Relaxed structures from a DFT study of In on P's site in free-standing monolayer phosphorene

They can include metastable forms and reference structures, such as a clean host or a free molecule. Learned potentials proposed many of the starting structures, and made any amorphous part.

A slab (InP255, charge -1, net moment 1 μB), relaxed in r2SCAN+rVV10:
256
Lattice="26.3023 0 0 0 36.6953 0 0 0 18" pbc="T T F"
P 11.506 2.75 7.729
P 14.796 2.75 7.729
P 8.225 34.782 7.737
P 11.51 34.783 7.714
P 14.794 34.783 7.713
P 18.076 34.783 7.735
P 0 36.185 7.712
P 9.87 36.254 7.713
P 13.151 36.254 7.695
P 16.433 36.255 7.714
P 8.22 2.75 7.78
P 18.082 2.75 7.78
P 9.862 4.22 7.782
P 13.151 4.219 7.758
P 16.44 4.22 7.782
P 11.506 7.331 7.824
P 14.796 7.331 7.824
P 13.151 8.799 7.841
P 8.212 25.622 7.84
P 11.504 25.615 7.834
P 14.798 25.615 7.834
P 18.091 25.622 7.841
P 0 27.115 7.85
P 3.283 27.11 7.846
P 6.571 27.097 7.835
P 9.861 27.086 7.821
P 13.151 27.081 7.817
P 16.442 27.086 7.822
P 19.731 27.097 7.836
P 23.02 27.11 7.846
P 1.637 30.244 7.849
P 4.922 30.203 7.825
P 8.211 30.193 7.795
P 11.505 30.183 7.778
P 14.797 30.183 7.778
P 18.091 30.193 7.795
P 21.38 30.202 7.825
P 24.665 30.244 7.849
P 0 31.719 7.842
P 3.295 31.694 7.83
P 6.57 31.667 7.787
P 9.863 31.654 7.761
P 13.151 31.651 7.751
P 16.44 31.655 7.762
P 19.732 31.667 7.787
P 23.007 31.694 7.829
P 1.688 34.779 7.752
P 4.923 34.836 7.815
P 21.379 34.836 7.815
P 24.614 34.779 7.752
P 6.598 36.269 7.766
P 19.704 36.269 7.765
P 4.936 2.726 7.885
P 21.367 2.726 7.885
P 6.564 4.207 7.857
P 19.739 4.207 7.857
P 4.931 7.292 7.904
P 8.215 7.32 7.851
P 18.087 7.32 7.85
P 21.371 7.292 7.904
P 0 8.726 7.945
P 3.268 8.737 7.924
P 23.034 8.737 7.924
P 6.563 8.78 7.878
P 9.856 8.793 7.852
P 16.446 8.794 7.852
P 19.739 8.78 7.878
P 1.641 11.866 7.9
P 4.926 11.876 7.885
P 8.217 11.89 7.871
P 11.506 11.897 7.862
P 14.796 11.897 7.862
P 18.086 11.89 7.871
P 21.376 11.876 7.885
P 24.661 11.866 7.901
P 0 13.338 7.896
P 3.28 13.342 7.89
P 23.022 13.342 7.89
P 6.567 13.352 7.879
P 9.859 13.363 7.87
P 13.151 13.366 7.867
P 16.444 13.363 7.87
P 19.736 13.352 7.879
P 1.642 16.462 7.878
P 4.928 16.464 7.875
P 8.216 16.467 7.871
P 11.506 16.469 7.869
P 14.796 16.469 7.869
P 18.086 16.467 7.871
P 21.374 16.464 7.875
P 24.66 16.462 7.878
P 0 17.933 7.875
P 3.284 17.933 7.874
P 6.571 17.935 7.871
P 9.86 17.937 7.868
P 13.151 17.938 7.867
P 16.442 17.937 7.869
P 19.731 17.935 7.871
P 23.018 17.933 7.874
P 4.927 21.049 7.865
P 8.215 21.047 7.862
P 11.505 21.044 7.86
P 14.797 21.044 7.86
P 18.088 21.047 7.862
P 21.375 21.049 7.865
P 1.642 21.051 7.867
P 24.66 21.051 7.867
P 0 22.522 7.861
P 3.285 22.521 7.86
P 6.571 22.518 7.857
P 9.861 22.514 7.854
P 13.151 22.512 7.853
P 16.442 22.514 7.854
P 19.731 22.518 7.857
P 23.018 22.521 7.86
P 1.64 25.642 7.858
P 4.922 25.635 7.851
P 21.38 25.635 7.851
P 24.663 25.642 7.858
P 3.286 36.311 7.879
P 23.017 36.311 7.879
P 3.261 4.168 7.971
P 23.041 4.168 7.971
P 1.637 7.25 7.967
P 24.665 7.25 7.968
P 0 4.066 8.128
P 1.669 2.635 8.216
P 24.633 2.635 8.216
P 9.905 0.4 9.798
P 13.151 0.402 9.777
P 16.398 0.4 9.8
P 19.626 0.384 9.85
P 8.283 1.868 9.845
P 11.527 1.871 9.797
P 14.775 1.871 9.796
P 18.02 1.869 9.844
P 9.875 32.506 9.838
P 13.151 32.506 9.827
P 16.427 32.506 9.839
P 8.237 33.975 9.834
P 11.514 33.976 9.812
P 14.788 33.976 9.811
P 18.066 33.975 9.833
P 6.676 0.385 9.851
P 5.044 1.827 9.94
P 21.258 1.827 9.94
P 9.879 5.005 9.887
P 13.151 5.001 9.866
P 16.423 5.005 9.888
P 8.243 6.477 9.933
P 11.517 6.474 9.9
P 14.786 6.475 9.9
P 18.06 6.477 9.932
P 9.867 9.598 9.949
P 13.151 9.599 9.94
P 16.435 9.598 9.949
P 11.509 11.069 9.95
P 6.572 23.348 9.945
P 9.862 23.344 9.941
P 13.151 23.343 9.94
P 16.441 23.344 9.941
P 19.73 23.348 9.945
P 3.285 23.35 9.949
P 23.017 23.35 9.949
P 4.929 24.82 9.945
P 8.219 24.815 9.937
P 11.507 24.813 9.932
P 14.796 24.812 9.932
P 18.084 24.815 9.937
P 21.373 24.82 9.945
P 0 27.946 9.941
P 3.285 27.944 9.934
P 6.579 27.93 9.921
P 9.865 27.927 9.903
P 13.151 27.924 9.899
P 16.437 27.928 9.903
P 19.724 27.93 9.921
P 23.018 27.944 9.934
P 1.643 29.418 9.943
P 4.938 29.404 9.923
P 8.223 29.399 9.897
P 11.51 29.395 9.881
P 14.793 29.395 9.881
P 18.079 29.399 9.897
P 21.365 29.405 9.922
P 24.66 29.418 9.943
P 3.298 32.533 9.918
P 6.591 32.511 9.868
P 19.711 32.512 9.867
P 23.004 32.534 9.918
P 0 32.574 9.932
P 1.657 34.032 9.864
P 4.958 33.989 9.896
P 21.345 33.989 9.896
P 24.645 34.032 9.864
P 3.405 0.39 10.018
P 22.897 0.39 10.018
P 3.329 5.007 10.046
P 6.603 5.008 9.956
P 19.699 5.007 9.956
P 22.973 5.007 10.046
P 4.964 6.486 9.996
P 21.338 6.485 9.996
P 0 9.586 10.02
P 3.292 9.586 10.004
P 6.582 9.595 9.97
P 19.72 9.595 9.97
P 23.011 9.586 10.004
P 1.646 11.055 9.997
P 4.933 11.059 9.978
P 8.223 11.067 9.961
P 14.794 11.069 9.95
P 18.079 11.067 9.961
P 21.369 11.059 9.978
P 24.657 11.055 9.997
P 0 14.175 9.981
P 3.287 14.175 9.977
P 6.574 14.177 9.969
P 9.863 14.18 9.962
P 13.151 14.181 9.96
P 16.44 14.18 9.962
P 19.728 14.177 9.969
P 23.015 14.175 9.977
P 1.643 15.645 9.972
P 4.93 15.646 9.968
P 8.217 15.648 9.963
P 18.085 15.648 9.963
P 21.373 15.646 9.968
P 24.659 15.645 9.972
P 11.506 15.651 9.96
P 14.796 15.651 9.96
P 0 18.762 9.964
P 3.286 18.762 9.963
P 6.573 18.762 9.96
P 9.861 18.762 9.958
P 13.151 18.762 9.957
P 16.441 18.762 9.958
P 19.73 18.762 9.96
P 23.016 18.762 9.963
P 1.643 20.233 9.961
P 4.929 20.233 9.958
P 8.217 20.232 9.955
P 11.506 20.231 9.954
P 14.796 20.231 9.954
P 18.085 20.232 9.956
P 21.373 20.233 9.959
P 24.659 20.233 9.961
P 0 23.351 9.951
P 1.643 24.822 9.952
P 24.66 24.822 9.952
P 1.664 6.465 10.073
P 24.638 6.465 10.073
In 0 0.139 10.228
P 0 5.003 10.152
P 1.87 1.905 10.305
P 24.432 1.905 10.305

A slab (InP143, charge -2), relaxed in r2SCAN+rVV10:
144
Lattice="19.7268 0 0 0 27.5215 0 0 0 18" pbc="T T F"
P 8.219 2.745 7.389
P 11.508 2.745 7.39
P 6.567 4.205 7.421
P 9.864 4.211 7.388
P 13.161 4.204 7.421
P 4.936 7.303 7.421
P 8.218 7.334 7.391
P 11.51 7.334 7.391
P 14.792 7.304 7.421
P 3.268 8.743 7.438
P 16.459 8.744 7.438
P 6.567 8.795 7.404
P 9.864 8.8 7.399
P 13.16 8.795 7.404
P 1.64 11.873 7.417
P 4.925 11.882 7.407
P 8.218 11.893 7.4
P 11.509 11.893 7.4
P 14.802 11.882 7.407
P 18.087 11.873 7.417
P 0 13.345 7.42
P 3.279 13.349 7.416
P 16.448 13.349 7.416
P 6.567 13.355 7.408
P 9.864 13.362 7.404
P 13.16 13.355 7.408
P 1.64 16.472 7.43
P 4.922 16.468 7.424
P 8.216 16.458 7.416
P 11.511 16.458 7.416
P 14.805 16.468 7.424
P 18.087 16.472 7.43
P 0 17.945 7.433
P 3.282 17.942 7.433
P 6.573 17.929 7.425
P 9.864 17.924 7.419
P 13.154 17.929 7.425
P 16.445 17.942 7.433
P 4.926 21.031 7.449
P 8.215 21.029 7.441
P 11.512 21.029 7.441
P 14.801 21.031 7.449
P 6.571 22.498 7.446
P 9.864 22.491 7.437
P 13.156 22.498 7.446
P 8.212 25.595 7.429
P 11.516 25.595 7.429
P 6.571 27.067 7.439
P 9.864 27.059 7.397
P 13.156 27.068 7.44
P 4.93 2.736 7.453
P 14.797 2.735 7.454
P 3.27 4.198 7.484
P 16.457 4.196 7.484
P 1.638 7.254 7.472
P 18.088 7.255 7.471
P 0 8.729 7.458
P 1.636 21.068 7.475
P 18.091 21.067 7.475
P 0 22.544 7.479
P 3.295 22.518 7.482
P 16.433 22.518 7.482
P 4.889 25.645 7.522
P 14.838 25.646 7.523
P 1.622 25.664 7.535
P 18.105 25.665 7.536
P 0 4.093 7.617
P 3.265 27.129 7.589
P 16.462 27.131 7.59
P 1.669 2.662 7.714
P 18.059 2.661 7.714
P 0.001 27.081 7.873
P 6.626 0.428 9.492
P 9.863 0.419 9.461
P 13.101 0.428 9.493
P 5.009 1.891 9.531
P 8.247 1.89 9.463
P 11.479 1.889 9.464
P 14.718 1.891 9.532
P 6.59 5.039 9.505
P 9.864 5.041 9.474
P 13.137 5.039 9.505
P 4.946 6.505 9.514
P 8.226 6.509 9.478
P 11.501 6.509 9.478
P 14.781 6.505 9.513
P 0 9.585 9.535
P 3.289 9.588 9.519
P 6.579 9.605 9.495
P 9.864 9.611 9.491
P 13.148 9.605 9.495
P 16.438 9.588 9.52
P 1.643 11.055 9.511
P 4.927 11.064 9.497
P 8.219 11.078 9.49
P 11.508 11.078 9.491
P 14.8 11.064 9.498
P 18.084 11.055 9.511
P 0 14.167 9.512
P 3.285 14.168 9.508
P 6.571 14.168 9.5
P 9.864 14.167 9.498
P 13.156 14.168 9.5
P 16.443 14.168 9.508
P 1.642 15.638 9.517
P 4.928 15.637 9.51
P 8.218 15.634 9.504
P 11.509 15.634 9.504
P 14.799 15.637 9.51
P 18.085 15.638 9.517
P 0 18.75 9.535
P 3.284 18.748 9.531
P 6.575 18.733 9.52
P 9.864 18.732 9.513
P 13.152 18.733 9.52
P 16.443 18.748 9.531
P 4.937 20.207 9.536
P 8.22 20.201 9.527
P 11.507 20.2 9.527
P 14.79 20.207 9.536
P 6.586 23.315 9.537
P 9.864 23.317 9.522
P 13.142 23.315 9.538
P 8.224 24.785 9.521
P 11.503 24.785 9.521
P 3.32 5.015 9.567
P 16.407 5.014 9.566
P 1.657 6.47 9.58
P 18.07 6.47 9.579
P 1.642 20.22 9.561
P 18.085 20.22 9.561
P 3.308 23.289 9.589
P 16.419 23.289 9.589
P 0 23.352 9.585
P 1.679 24.785 9.592
P 4.941 24.776 9.593
P 14.787 24.776 9.593
P 18.048 24.785 9.592
P 3.338 0.499 9.671
P 16.389 0.501 9.674
P 0 5.005 9.66
P 1.782 1.994 9.809
P 17.945 1.996 9.81
In 0 0.134 10.612

A slab (InP143, charge -2), relaxed in rev-vdW-DF2:
144
Lattice="19.8523 0 0 0 27.2467 0 0 0 18" pbc="T T F"
P 0 26.691 7.549
P 1.722 25.288 7.717
P 18.13 25.288 7.716
P 8.278 25.307 7.824
P 11.574 25.307 7.823
P 6.649 26.826 7.82
P 9.926 26.804 7.806
P 13.204 26.826 7.819
P 8.272 2.731 7.91
P 11.58 2.731 7.91
P 6.608 22.249 7.927
P 9.926 22.235 7.916
P 13.244 22.249 7.927
P 0 22.292 7.941
P 4.968 25.365 7.854
P 14.884 25.365 7.853
P 3.316 26.865 7.872
P 16.537 26.865 7.871
P 4.969 2.695 8
P 14.883 2.696 7.999
P 6.603 4.206 8.015
P 9.926 4.225 7.97
P 13.25 4.206 8.015
P 1.65 20.804 8.014
P 4.946 20.766 8.016
P 8.263 20.753 7.978
P 11.59 20.752 7.978
P 14.906 20.766 8.015
P 18.203 20.804 8.014
P 3.312 22.277 7.959
P 16.54 22.277 7.959
P 3.273 4.137 8.124
P 16.58 4.137 8.124
P 4.962 7.216 8.117
P 8.267 7.237 8.075
P 11.585 7.237 8.075
P 14.89 7.216 8.117
P 3.287 8.68 8.145
P 6.608 8.724 8.108
P 9.926 8.725 8.096
P 13.245 8.724 8.108
P 16.565 8.68 8.145
P 4.956 11.746 8.139
P 14.896 11.746 8.139
P 8.267 11.752 8.126
P 11.585 11.752 8.126
P 0 13.231 8.141
P 3.3 13.232 8.137
P 6.609 13.241 8.13
P 9.926 13.24 8.124
P 13.243 13.241 8.13
P 16.553 13.232 8.137
P 1.649 16.274 8.122
P 4.951 16.27 8.116
P 8.264 16.268 8.105
P 11.589 16.268 8.105
P 14.901 16.27 8.116
P 18.204 16.274 8.122
P 9.926 17.749 8.077
P 0 17.766 8.09
P 3.301 17.761 8.087
P 6.606 17.758 8.083
P 13.246 17.758 8.083
P 16.551 17.761 8.087
P 1.646 7.172 8.182
P 18.206 7.172 8.182
P 0 8.671 8.164
P 1.65 11.738 8.156
P 18.202 11.738 8.156
P 1.669 2.583 8.341
P 18.183 2.583 8.341
P 0 4.047 8.277
P 9.926 0.349 9.941
P 1.634 24.684 9.897
P 18.218 24.684 9.897
In 0.001 0.126 10.044
P 6.705 0.324 9.959
P 13.147 0.324 9.958
P 8.305 1.838 9.996
P 11.548 1.838 9.996
P 6.615 23.099 10.027
P 9.926 23.084 10.019
P 13.237 23.099 10.027
P 4.985 24.614 10.004
P 8.278 24.576 9.977
P 11.574 24.576 9.977
P 14.867 24.615 10.003
P 3.434 0.297 10.078
P 16.418 0.296 10.077
P 5.062 1.773 10.074
P 14.79 1.773 10.073
P 9.926 4.918 10.135
P 8.269 20.066 10.144
P 11.584 20.066 10.144
P 0 23.193 10.055
P 3.292 23.177 10.073
P 16.56 23.177 10.072
P 6.634 4.915 10.175
P 13.219 4.915 10.175
P 4.986 6.413 10.238
P 8.28 6.412 10.192
P 11.573 6.412 10.192
P 14.867 6.413 10.238
P 9.926 9.476 10.241
P 8.269 15.516 10.249
P 11.583 15.516 10.249
P 0 18.589 10.217
P 3.296 18.591 10.211
P 6.616 18.572 10.203
P 9.926 18.578 10.192
P 13.236 18.572 10.203
P 16.556 18.591 10.211
P 1.647 20.086 10.182
P 4.962 20.07 10.177
P 14.89 20.07 10.177
P 18.205 20.086 10.182
P 3.344 4.909 10.253
P 16.508 4.909 10.253
P 1.675 6.394 10.315
P 18.177 6.394 10.315
P 0 9.466 10.291
P 3.311 9.468 10.277
P 6.619 9.474 10.251
P 13.233 9.474 10.251
P 16.541 9.468 10.277
P 1.655 10.958 10.294
P 4.963 10.963 10.273
P 8.272 10.967 10.258
P 11.58 10.967 10.258
P 14.89 10.963 10.273
P 18.197 10.958 10.294
P 0 14.024 10.274
P 3.305 14.025 10.271
P 6.614 14.023 10.263
P 9.926 14.025 10.257
P 13.238 14.023 10.263
P 16.548 14.025 10.271
P 1.652 15.518 10.272
P 4.959 15.516 10.263
P 14.893 15.516 10.263
P 18.201 15.518 10.272
P 0 4.91 10.358
P 1.896 1.825 10.451
P 17.956 1.824 10.45

A slab (InP255, charge -2), relaxed in r2SCAN+rVV10:
256
Lattice="26.3023 0 0 0 36.6953 0 0 0 18" pbc="T T F"
P 0 36.148 7.594
P 11.507 2.766 7.836
P 14.796 2.766 7.836
P 13.151 31.632 7.846
P 1.704 34.757 7.75
P 4.937 34.832 7.846
P 8.232 34.777 7.797
P 11.513 34.779 7.784
P 14.79 34.78 7.784
P 18.071 34.777 7.797
P 21.365 34.832 7.846
P 24.598 34.757 7.75
P 6.61 36.271 7.818
P 9.874 36.251 7.781
P 13.151 36.253 7.769
P 16.429 36.251 7.782
P 19.693 36.27 7.818
P 8.219 2.762 7.887
P 18.083 2.762 7.887
P 9.86 4.234 7.916
P 13.151 4.235 7.892
P 16.442 4.234 7.916
P 8.206 30.174 7.91
P 11.505 30.164 7.894
P 14.798 30.164 7.894
P 18.096 30.174 7.91
P 6.565 31.649 7.88
P 9.86 31.633 7.854
P 16.443 31.633 7.855
P 19.738 31.649 7.88
P 0 31.703 7.921
P 3.292 31.676 7.918
P 23.011 31.676 7.919
P 3.292 36.304 7.898
P 23.01 36.304 7.899
P 4.937 2.732 7.997
P 21.366 2.733 7.997
P 6.562 4.217 7.998
P 19.741 4.217 7.998
P 8.213 7.33 8.049
P 11.506 7.344 8.018
P 14.797 7.344 8.018
P 18.089 7.33 8.049
P 8.204 25.61 8.045
P 11.502 25.599 8.034
P 14.8 25.599 8.034
P 18.098 25.61 8.045
P 0 27.102 8.036
P 3.279 27.096 8.03
P 6.563 27.084 8.018
P 9.857 27.068 7.999
P 13.151 27.064 7.991
P 16.445 27.068 7.999
P 19.739 27.084 8.019
P 23.023 27.096 8.03
P 1.634 30.229 7.968
P 4.915 30.184 7.952
P 21.387 30.184 7.952
P 24.668 30.229 7.968
P 3.255 4.157 8.119
P 23.048 4.157 8.119
P 4.93 7.302 8.108
P 21.372 7.302 8.108
P 6.562 8.79 8.103
P 9.854 8.803 8.072
P 13.151 8.812 8.06
P 16.448 8.804 8.072
P 19.74 8.791 8.104
P 8.215 11.896 8.139
P 11.506 11.904 8.126
P 14.797 11.905 8.126
P 18.088 11.896 8.14
P 9.857 13.368 8.148
P 13.151 13.372 8.144
P 16.445 13.368 8.148
P 1.641 21.044 8.144
P 4.924 21.042 8.138
P 8.211 21.04 8.131
P 11.504 21.036 8.124
P 14.798 21.036 8.124
P 18.091 21.04 8.131
P 21.378 21.042 8.139
P 24.662 21.044 8.144
P 0 22.514 8.118
P 3.282 22.512 8.116
P 6.568 22.51 8.112
P 9.859 22.504 8.104
P 13.151 22.503 8.102
P 16.444 22.504 8.104
P 19.735 22.51 8.112
P 23.02 22.512 8.116
P 1.637 25.631 8.071
P 4.916 25.622 8.062
P 21.386 25.622 8.062
P 24.665 25.631 8.071
P 1.636 7.258 8.176
P 24.666 7.258 8.176
P 0 8.734 8.175
P 3.267 8.744 8.152
P 23.036 8.744 8.152
P 1.641 11.875 8.177
P 4.926 11.886 8.157
P 21.376 11.886 8.157
P 24.662 11.875 8.177
P 0 13.346 8.181
P 3.279 13.349 8.174
P 23.023 13.349 8.174
P 6.566 13.359 8.16
P 19.736 13.359 8.16
P 1.641 16.463 8.18
P 4.927 16.465 8.173
P 8.214 16.467 8.164
P 11.505 16.469 8.158
P 14.797 16.469 8.158
P 18.088 16.467 8.164
P 21.376 16.465 8.173
P 24.661 16.463 8.18
P 0 17.933 8.169
P 3.283 17.933 8.167
P 6.57 17.935 8.162
P 9.859 17.935 8.156
P 13.151 17.936 8.154
P 16.444 17.935 8.156
P 19.733 17.935 8.162
P 23.019 17.933 8.167
P 1.662 2.622 8.337
P 24.641 2.622 8.337
P 0 4.06 8.277
P 6.681 0.357 9.919
P 9.907 0.384 9.875
P 13.151 0.388 9.861
P 16.396 0.384 9.876
P 19.621 0.357 9.919
P 8.281 1.847 9.939
P 18.021 1.848 9.939
P 11.526 1.855 9.894
P 14.776 1.856 9.893
P 6.581 32.525 9.946
P 9.873 32.512 9.924
P 13.151 32.509 9.916
P 16.43 32.513 9.924
P 19.721 32.525 9.947
P 4.955 34.011 9.942
P 8.235 33.98 9.903
P 11.514 33.978 9.889
P 14.788 33.979 9.888
P 18.067 33.981 9.902
P 21.347 34.011 9.942
P 1.63 34.084 9.894
P 24.672 34.084 9.894
P 5.041 1.785 10.034
P 21.262 1.785 10.034
P 9.88 4.978 10.041
P 13.151 4.977 10.019
P 16.422 4.978 10.041
P 8.221 29.42 10.031
P 11.51 29.414 10.015
P 14.792 29.414 10.015
P 18.081 29.42 10.031
P 0 32.611 10.011
P 3.276 32.587 9.997
P 23.026 32.587 9.998
In 0 0.088 10.088
P 3.415 0.333 10.061
P 22.888 0.333 10.061
P 6.604 4.976 10.116
P 19.698 4.976 10.116
P 8.243 6.448 10.118
P 11.517 6.448 10.082
P 14.786 6.448 10.082
P 18.06 6.448 10.118
P 11.507 24.831 10.149
P 14.796 24.831 10.149
P 13.151 27.944 10.06
P 0 27.974 10.122
P 3.277 27.973 10.11
P 6.576 27.954 10.093
P 9.864 27.95 10.068
P 16.439 27.951 10.069
P 19.727 27.954 10.093
P 23.025 27.973 10.11
P 1.638 29.448 10.091
P 4.934 29.428 10.071
P 21.369 29.428 10.071
P 24.664 29.448 10.091
P 3.328 4.969 10.208
P 22.975 4.97 10.208
P 4.963 6.45 10.186
P 21.34 6.45 10.186
P 3.293 9.567 10.246
P 6.582 9.574 10.211
P 9.868 9.578 10.186
P 13.151 9.579 10.176
P 16.435 9.578 10.186
P 19.72 9.574 10.211
P 23.009 9.567 10.246
P 4.935 11.04 10.243
P 8.224 11.046 10.223
P 11.509 11.049 10.207
P 14.793 11.049 10.207
P 18.079 11.047 10.223
P 21.367 11.04 10.243
P 9.864 14.175 10.249
P 13.151 14.176 10.246
P 16.439 14.175 10.25
P 9.862 18.772 10.246
P 13.151 18.772 10.244
P 16.441 18.772 10.246
P 4.929 20.242 10.245
P 8.217 20.241 10.236
P 11.506 20.241 10.23
P 14.796 20.241 10.23
P 18.085 20.241 10.236
P 21.373 20.242 10.245
P 0 23.37 10.205
P 3.283 23.37 10.202
P 6.571 23.368 10.193
P 9.861 23.364 10.184
P 13.151 23.362 10.181
P 16.441 23.364 10.184
P 19.732 23.368 10.193
P 23.02 23.371 10.202
P 1.641 24.842 10.187
P 4.927 24.839 10.175
P 8.217 24.834 10.158
P 18.085 24.834 10.158
P 21.376 24.839 10.175
P 24.661 24.842 10.187
P 0 4.969 10.317
P 1.666 6.43 10.267
P 24.637 6.43 10.267
P 0 9.566 10.263
P 1.647 11.035 10.266
P 24.656 11.035 10.266
P 0 14.171 10.276
P 3.288 14.172 10.271
P 6.574 14.172 10.259
P 19.728 14.172 10.259
P 23.015 14.172 10.271
P 1.644 15.642 10.277
P 4.931 15.643 10.269
P 8.218 15.643 10.259
P 11.507 15.646 10.253
P 14.795 15.646 10.253
P 18.084 15.643 10.259
P 21.371 15.643 10.269
P 24.659 15.642 10.277
P 0 18.773 10.261
P 3.285 18.773 10.258
P 6.573 18.772 10.252
P 19.73 18.772 10.252
P 23.017 18.773 10.258
P 1.643 20.243 10.252
P 24.66 20.243 10.252
P 1.869 1.826 10.406
P 24.434 1.826 10.406
